Neutral Heᵢ in Ta₄NbMo₃ [Pmmm, #47] (32-atom cell, chemical potentials of the pure elements) was studied in r²SCAN+SOC (remark: doubtful: it includes the strain energy of another functional's geometry), where its defect formation enthalpy ΔH_f equals 3.8 eV.
Neutral Ta_{Ti} in Ta₂TiC₃ [Pmmm, #47] (48-atom cell, chemical potentials of the pure elements) was studied in hybrid DFT (HSE06) (remark: doubtful: it includes the strain energy of another functional's geometry), where its defect formation enthalpy ΔH_f equals 0.7 eV.